Be₂CuGaS₄ (I4̄2m, no. 121), point defect Si_Ga, 1 in 4
functional: GAM
ΔE_sub: 2.47 eV

dimagnesium tricarbide (C2/m, no. 12), point defect Ag_Mg, 1 in 24
functional: DFT-LDA
remark: doubtful: it includes the strain energy of another functional's geometry
ΔE_sub: 2.94 eV

PdTl₂F₆ (P3̄m1, no. 164), point defect In_Tl, 1 in 6
functional: hybrid DFT (HSE06)
ΔE_sub: 0.50 eV

Zn5S2Se3 (Cm), P substituting for Se (site 2 of 3), 1 in 9
functional: WC
remark: doubtful: it includes the strain energy of another functional's geometry
ΔE_sub: 1.85 eV

In₄Te₂SeS (R3m, no. 160), point defect Si_In (site 1 of 4), 1 in 16
functional: PBEsol+D3(BJ)
remark: doubtful: it includes the strain energy of another functional's geometry
ΔE_sub: 1.34 eV

Zr₆AuBi₂ (P31m, no. 157), point defect Sc_Zr (11-fold site), 1 in 18
functional: r2SCAN+SOC
remark: doubtful: it includes the strain energy of another functional's geometry
ΔE_sub: -0.19 eV

Ga₄Al₃N₅P₂ (Cm, no. 8), point defect Hg_Ga (site 3 of 4), 1 in 8
functional: DFT-LDA
remark: doubtful: it includes the strain energy of another functional's geometry
ΔE_sub: 3.19 eV

Cu₃AsSe₄ (I4̄2m, no. 121), point defect Li_Cu (site 2 of 2), 1 in 12
functional: optPBE-vdW
ΔE_sub: -1.52 eV

chalcopyrite CuBS₂, point defect In_Cu, 1 in 10
functional: MACE-MPA-0 (machine-learned potential)
ΔE_sub: 1.22 eV

ordered Mg₀.₂₅Cd₀.₇₅Te (Amm2, no. 38), point defect Cu_Cd (site 1 of 2), 1 in 12
functional: hybrid DFT (HSE06)
ΔE_sub: 1.70 eV

dimagnesium silicate (Cmc2₁, no. 36), point defect Pd_Mg (4-fold site), 1 in 12
functional: DFT (PBEsol)
ΔE_sub: 5.69 eV

Ni₃In₂Se₂ shandite, point defect Te_Se, 1 in 8
functional: DFT (PBEsol)
ΔE_sub: 0.74 eV